{"compound": "Tl₂PbHfS₄ (thallium lead hafnium sulfide)", "space_group": "No. 15", "system": "neutral interstitial sulfur (Sᵢ), 32-atom cell", "method": "GGA-PBEsol", "calculated widest band gap in the vicinity of the Fermi level [eV]": 0.912, "calculated HOMO-LUMO energy gap ΔE_HL [eV]": 0.912}
{"compound": "Fe-Rh-Pd-Zn compound FeRhPdZn", "space_group": "No. 216", "system": "(110) facet, 4.2 Å film", "method": "HISS", "electronic DOS in a window of about ±0.2 eV centered on the Fermi energy [states/eV per atom]": 0.259, "spin polarisation in the vicinity of the Fermi level [%]": -10.61, "largest single-site spin moment (m_max) [Bohr magnetons]": 3.638}
{"compound": "Ag-In compound Ag₃In", "space_group": "No. 59", "system": "(001) facet, 5.1 Å film", "method": "TM", "remark": "doubtful: it includes the strain energy of another functional's geometry", "surface energy [J/m²]": 1.03}
{"compound": "Ti-W compound Ti₅W", "space_group": "No. 65", "method": "GGA-PBEsol", "calculated energy gap [eV]": 0.00}
{"compound": "B2 ScIr", "space_group": "Pm-3m", "system": "neutral Sc-on-Ir antisite, 32-atom cell, Ir-rich", "method": "r²SCAN", "defect formation enthalpy ΔH_f [eV]": 4.73}
{"compound": "SrIn₂N₂ (strontium indium nitride)", "space_group": "No. 194", "method": "GGA-PBEsol", "Debye temperature Θ_D from the average sound velocity [K]": 384.7}
{"compound": "CaLa₂ZrO₆ (calcium lanthanum zirconium oxide)", "space_group": "No. 14", "method": "r2SCAN+D3(BJ)-ATM", "V/N [Å^3/atom]": 14.5}
{"compound": "ThCr2Si2-type SrRh₂As₂", "system": "(101) facet, 19.1 Å film", "method": "LDA", "work function φ [eV]": 4.49}